Simulation summary

compound & space group & functional & remark & hole effective mass (harmonic mean over directions) [m_0] \\
\hline
PHF2 & P212121, #19 & rev-vdW-DF2 & doubtful & 1.568 \\
B2Te3 & R-3c, #167 & vdW-DF & doubtful & 0.785 \\